{"formula": "Ag2Ga2Se3Te", "sg": "P3m1", "xc": "DFT (LDA)", "density of states N(E) averaged over approximately EF ± 0.2 eV [states/eV per atom]": 0.749}
{"formula": "NiPd intermetallic", "sg": "P4/nmm, #129", "xc": "DFT (r2SCAN)", "density of states N(E) averaged over approximately EF ± 0.2 eV [states/eV per atom]": 0.868, "average vF [10⁵ m/s]": 3.738, "spin polarization near the Fermi level [%]": -60.39, "largest atomic spin magnetic moment [μ_B]": 0.847}
{"formula": "MnFe2Co2 intermetallic", "sg": "Imm2, #44", "xc": "DFT-PBEsol", "remark": "doubtful", "density of states N(E) averaged over approximately EF ± 0.2 eV [states/eV per atom]": 1.590, "spin polarization near the Fermi level [%]": -0.44, "largest atomic spin magnetic moment [μ_B]": 1.921}
{"formula": "Fe2Co3Pt3 intermetallic", "sg": "P4mm, #99", "xc": "DFT (LDA)", "density of states N(E) averaged over approximately EF ± 0.2 eV [states/eV per atom]": 0.891, "spin polarization near the Fermi level [%]": -27.19, "largest atomic spin magnetic moment [μ_B]": 2.924}
{"formula": "Ni4SiGe3", "sg": "Pm, #6", "case": "ε_biax = -0.8% in the (100) plane", "xc": "SCAN", "density of states N(E) averaged over approximately EF ± 0.2 eV [states/eV per atom]": 0.257}
{"formula": "NbPt2Se6", "sg": "C2/m", "xc": "PBE+D3(BJ)", "density of states N(E) averaged over approximately EF ± 0.2 eV [states/eV per atom]": 0.611}
{"formula": "ZnGeSi2P4", "sg": "I-4, #82", "xc": "AM05", "density of states N(E) averaged over approximately EF ± 0.2 eV [states/eV per atom]": 0.243}
{"formula": "BAlSb2", "sg": "R3m, #160", "case": "ε_biax = -0.5% in the (0001) plane", "xc": "DFT-PBE", "density of states N(E) averaged over approximately EF ± 0.2 eV [states/eV per atom]": 0.053, "energy relative to the unstrained structure [meV atom⁻¹]": 0.491, "average in-plane stress (tensile positive) [GPa]": -0.652}